a free-standing (001) film of 6 cation layers cut from tetragonal (P42/nmc) ZrO2, indexed on a 3.6 × 3.6 × 5.2 Å cell, with 1 NH3 taken up on each face per 26 Å² cell by one-shot HSE06 on r²SCAN+rVV10 orbitals and geometries (remark: not checked against measurements; the film left that phase as it relaxed, and what it became depends on the search; sensitive to the arrangement of H; the k-mesh can miss a band edge) → ionization energy (IE) on the side with the higher vacuum energy 6.67 eV, ionization energy of the surface with the lower vacuum level 6.64 eV, electron affinity (EA) at the higher-vacuum-level face 1.76 eV, electron affinity E_ea of the termination with the lower vacuum energy 1.73 eV, calculated band-gap energy (counting any surface states) 4.91 eV
unsupported (001) nanosheet comprising 6 cationic layers of orthorhombic Pca21-HfO2, polar axis: c, substitution: O → 2 F, substitutions per face per cell: 1, cell area: 26 Å², face labels: by as-cut polarization by HSE06 on r²SCAN+rVV10 geometries (remark: not checked against measurements; the film left that phase as it relaxed, and what it became depends on the search; the k-mesh can miss a band edge) → ionisation potential at the positive polar surface 8.53 eV, VBM depth below the vacuum level of the negative polar face 8.67 eV, E_ea (positively polarised face) 3.05 eV, P− surface electron affinity 3.18 eV, calculated band-gap energy (counting any surface states) 5.49 eV
a free-standing (-101) film of 8 cation layers cut from monoclinic (P21/c) Hf0.5Zr0.5O2, Hf and Zr in alternate planes, with 2 H2O taken up on each face per 35 Å² cell by r²SCAN+rVV10 (remark: the same calculation in HSE06 missed its lab check; sensitive to the arrangement of H; the k-mesh can miss a band edge) → ionisation energy from the bulk band edge (mean of both faces) 6.60 eV